| Formula | System | Method | Distance between Cl and its nearest C neighbour [Å] | k<sub>stretch</sub>(Cl–C) for the nearest C [eV/Å²] | Distance between Cl and its nearest Si neighbour [Å] | k<sub>stretch</sub>(Cl–Si) for the nearest Si [eV/Å²] | Interatomic distance r_Cl–C (2nd nearest C) [Å] | Cl–C stretching force constant for the 2nd nearest C atom [eV/Å²] |
|---|---|---|---|---|---|---|---|---|
| β-silicon carbide | chlorine interstitial defect, charge +1 | r2SCAN | 1.66 | 24.4 | 1.94 | 23.9 | 2.25 | 7.1 |